Simulation summary

HISS gives interstitial Ta in baddeleyite-type HfO2 (overall spin moment 1 μB when the defect charge is 0, 0 μB when it is -1) (remark: the host also self-traps holes; such values missed their lab check) a PL band width W(0 K) for hole capture by the -1 state of 0.44 eV. DD-r2SCAN predicts that Cr at the Zr position in monoclinic ZrO2 (overall spin moment 3 μB when the defect charge is -1, 4 μB when it is -2) (remark: one vibration describes it poorly; the host also self-traps holes; such values missed their lab check) has a PL band width W(0 K) for hole capture by the -2 state of 0.46 eV. DD-r2SCAN gives Os at the Si position in 4H-SiC in P6_3mc, #186 (at the h site of Si, total magnetic moment 0 μ_B for q = 0 and 1 μ_B for q = -1) (remark: such values missed their lab check) a PL band width W(0 K) for hole capture by the -1 state of 0.38 eV. DFT-HSE06 gives Ir at the Si position in beta-Si3N4 (overall spin moment 1 μB when the defect charge is 0, 2 μB when it is -1) (remark: the spin is unsure; such values missed their lab check) a free-to-bound emission linewidth at 0 K (electron capture in charge state 0) of 0.54 eV and a PL band width W(0 K) for hole capture by the -1 state of 0.54 eV.